Crystal & Symmetry & System & Functional & Density of states within about 0.2 eV of the Fermi level [states/eV per atom] \\
\hline
rhombohedral RuRh intermetallic & R$\bar{3}$m & (11$\bar{2}$0) face, slab thickness = 5.3 Å & revPBE & 1.518 \\